Crystal, Symmetry, System, Method, Result
Rb₂ZnGeTe₄, I-42m, -, DFT (LDA), computed band gap 0.28 eV
Ca₂N₂S, C2/c, -, PBEsol+D3(BJ), energy of formation -1.36 eV/atom
Cu₃TaS₂Te₂, Cmm2, at p = 4 GPa, DFT-r2SCAN, lattice constant a 7.828 Å; lattice constant b 8.006 Å; lattice constant c 5.520 Å; density 6.634 g/cm³; mean distance to the nearest neighbour 2.368 Å; shortest distance from S to its first shell of neighbours 2.308 Å
Zr-Mo-Pd compound Zr₂MoPd, Fm-3m, -, PET-OMat-S (machine-learned potential), shear modulus (Hill average) 55.74 GPa; Young's modulus (Hill average) 148.5 GPa; elastic constant C11 224.6 GPa; elastic constant C12 108.9 GPa; elastic constant C44 54.36 GPa; Poisson's ratio (Hill average) 0.332
Hf₂TiSe₃Te₃, P3m1, at p = 1.5 GPa, rev-vdW-DF2, density of states within about 0.2 eV of the Fermi level 0.295 states/eV per atom
Ga₃In₂As₄Sb, Cm, -, PET-MAD-S 1.6 (machine-learned potential), shear modulus (Hill average) 31.86 GPa; Young's modulus (Hill average) 80.35 GPa; Poisson's ratio (Hill average) 0.261; Vickers hardness (empirical estimate) 4.810 GPa; longitudinal speed of sound in a polycrystal 4.245 km/s; transverse speed of sound in a polycrystal 2.413 km/s
Ba2AuN, R3m, -, DFT-r2SCAN, hole mass (harmonic mean over directions) 1.202 m_e
InGa₃Te₃S, P3m1, -, DD-PBE0, computed smallest direct gap 1.181 eV